{"compound": "TlInRuH₆", "space_group": "P312", "method": "GGA-PBEsol", "B_0 [GPa]": 45}